Sc4AsSbBi2 (P2/m), neutral Bi vacancy (site 2 of 2), 32-atom cell / BEEF-vdW / density of states within about 0.4 eV of the Fermi level: 0.349 states/eV per atom
LaPd4Ga (Cmmm), Pb substituting for Ga, 1 in 6 / optB88-vdW / density of states within about 0.4 eV of the Fermi level: 0.377 states/eV per atom
tetragonal Nb2PtSi2 (#127), neutral Si-on-Pt antisite defect, 30 atoms per supercell, pure elements as reference / optB86b-vdW (remark: doubtful: it includes the strain energy of another functional's geometry) / formation energy: 2.20 eV
rhombohedral Ti8C5 (#166), S substitutional on C (site 3 of 3), 1 in every 10 substituted / DFT (PBEsol) (remark: doubtful: the average over energy may be far from the value at the Fermi level itself, and can even change the other way) / density of states within about 0.4 eV of the Fermi level: 0.500 states/eV per atom